Computed values

crystal, system, method, force pulling the In atom back toward the surface at 16.02 fs [eV/Å], force pulling the In atom back toward the surface at 33.39 fs [eV/Å], force pulling the In atom back toward the surface at 49.52 fs [eV/Å], force pulling the In atom back toward the surface at 71 fs [eV/Å], force pulling the In atom back toward the surface at 93.94 fs [eV/Å], force pulling the In atom back toward the surface at 114.25 fs [eV/Å]
bare InP(110), "recoil ejection of In from the surface, kick along the outward normal to the In atom, which has 3 In-P bonds to the surface and lies 0.64 Å below the highest atom, 1.47 nm² cell at 0 K, one trajectory after a recoil of 6.812 eV", r²SCAN molecular dynamics, 1.87, 2.37, 2.24, 0.75, 0.78, 0.93